First-principles data

octafluorocyclobutane adsorbed on bare GaAs(110), coverage 0.74 per nm², intact / r2SCAN+rVV10 / nearest nonbonded approach of adsorbate F to surface Ga 2.88 Å / largest change in C-F bond length on adsorption 0.013 Å